- amorphous indium gallium zinc oxide with an atomic ratio of In:Ga:Zn = 1:1:4, H atom (neighbours Zn at 1.59 Å (which has 3 O); nearest O at 2.59 and 2.66 Å) at interstitial H (charge -1; as H on metal; nearest metals Zn at 1.6 Å, Ga at 2.2 Å, Ga at 2.6 Å, Ga at 3.0 Å and Zn at 3.1 Å): r²SCAN (remark: such values missed their lab check, which had only other elements; a learned potential made the glass; usually not the lowest form at this charge; includes a lasting rearrangement of the glass) ²H quadrupole coupling C_Q (eQV_zz/h) 0.068 MHz, asymmetry parameter η of the electric field gradient tensor 0.08